First-principles data

r2SCAN predicts that PaAl2 (P6/mmm) has a density of 7.83 g/cm³, an energy above competing phases of 48 meV/atom, a cohesive energy of 4.81 eV/atom and a states at Fermi level of 0.76 per eV per atom.

r²SCAN+U predicts that SrCa₁₆Cu₃₁O₆₃F (P1) has a density of 4.97 g/cm³.

r²SCAN+rVV10 gives Ni₂Zn₃Sn (Fd3̄m) a density of 8.36 g/cm³, an energy above competing phases of 131 meV/atom, a cohesive energy of 3.15 eV/atom and a states at Fermi level of 0.37 per eV per atom.

r2SCAN predicts that Cs2PdS (Cmcm) has a density of 5.36 g/cm³, an energy above competing phases of 71 meV/atom and a cohesive energy of 2.95 eV/atom.

r²SCAN+D3 gives ZrSb₃ (P2₁/m) a density of 7.42 g/cm³, an energy above competing phases of 44 meV/atom and a states at Fermi level of 0.27 per eV per atom.

r²SCAN+rVV10 predicts that Li3As4O12 (C2/m) has a density of 4.63 g/cm³, an energy above competing phases of 185 meV/atom and a cohesive energy of 4.15 eV/atom.

r2SCAN predicts that CaSn₂Te₃ (P3̄m1) has a density of 5.57 g/cm³, an energy above competing phases of 36 meV/atom and a cohesive energy of 3.34 eV/atom.

r2SCAN gives TaCoNi₂ (Amm2) a density of 12.49 g/cm³, an energy above competing phases of 12 meV/atom, a cohesive energy of 5.75 eV/atom and a states at Fermi level of 0.24 per eV per atom.